DFT results

crystal & functional & remark & reaction threshold energy from thermochemistry at 0 K [eV] \\
\hline
gas-phase dissociative ionization e⁻ + Mo(NtBu)F → Mo(NtBu) + F⁺ + 2 e⁻ & PBE0-D3(BJ)//ωB97X-D3(BJ) & not checked against measurements; a ground state's spin is unsure & 23.81 \\